DFT results

formula	symmetry	system	theory	remark	result
triclinic NaLiMnI3Br	P1	-	vdW-DF-C09	doubtful: it includes the strain energy of another functional's geometry	mixing enthalpy with respect to I-4 NaLiMnI4 and I-4 NaLiMnBr4 1.669 meV/atom
La3InO3	C2/m	neutral O interstitial, 28-atom cell	HISS+SOC	doubtful: the cell may not be fully relaxed	density of states N(E) averaged over approximately EF ± 0.4 eV 0.249 states/eV per atom
monoclinic In2Ge2O7	-	Ag at the Ge position, 1/6 substitution	DFT (LDA)	-	computed E_LUMO − E_HOMO 0.000 eV
monoclinic ZrVO4	C2/m	neutral Ar at an interstitial site, 36-site supercell	PBE0	-	computed maximum bandgap in the neighbourhood of the Fermi energy 3.843 eV; computed E_LUMO − E_HOMO 3.843 eV; net μ_spin per cell 6 Bohr magnetons; largest on-site spin moment 0.793 Bohr magnetons
hR24-WB3(10-10) slab	R-3m	t_film = 4.5 Å	DFT (r2SCAN)	-	density of states N(E) averaged over approximately EF ± 0.2 eV 0.340 states/eV per atom
tetragonal Ti2Ni(1 0 1) slab	I4/mcm	t_film = 13.2 Å	DFT (r2SCAN)	-	average nearest-neighbour interatomic distance 2.478 Å; film thickness t from the outermost nuclear positions 11.86 Å; smallest interatomic separation 2.390 Å
orthorhombic PdIrTe3(0 1 0) slab	Cmc21	t_film = 10.4 Å	DFT (r2SCAN)	-	average nearest-neighbour interatomic distance 2.627 Å; film thickness t from the outermost nuclear positions 9.079 Å; smallest interatomic separation 2.569 Å
BaPdAuGe2	Cmme	-	hybrid DFT (HSE06)	-	density of states N(E) averaged over approximately EF ± 0.4 eV 0.411 states/eV per atom
cubic NiAl12(0 0 1) slab	Im-3	t_film = 11.2 Å	HSE12s	-	computed E_gap 0.0 eV
tetragonal Hf4Ir3Zn	I4/mmm	neutral B at an interstitial site, 32-site supercell	DFT (r2SCAN)	-	displacement d_max of the most displaced host atom 0.397 Å
paramontroseite VO2(1 0 0) slab	-	t_film = 4.6 Å	hybrid DFT (HSE06)	doubtful	electron affinity 5.9 eV
TbB6	Pm-3m	(111) surface, 7.1 Å film	DFT-PBEsol	doubtful	density of states N(E) averaged over approximately EF ± 0.2 eV 0.963 states/eV per atom
tetragonal Ag4CuZn5	P4/mmm	-	vdW-DF3-opt2	-	density of states N(E) averaged over approximately EF ± 0.2 eV 0.255 states/eV per atom
Be2HgZnSe4	Cm	(010) surface, 7.7 Å film	hybrid DFT (HSE06)	-	computed E_gap 2.8 eV
trigonal Sn2Pt3S3Se7	P3m1	neutral Pt self-interstitial, 45-atom simulation cell, with respect to the elemental phases	DFT (r2SCAN)	doubtful: it includes the strain energy of another functional's geometry	energy of formation 1.1 eV
rhombohedral Ta2BSe2	R-3m	-	r2SCAN+D3(BJ)	-	lattice constant a 3.368 Å; cell parameter along the c axis 26.97 Å; mass density 9.975 g/cm3; average nearest-neighbour interatomic distance 2.417 Å; mean interlayer distance 8.991 Å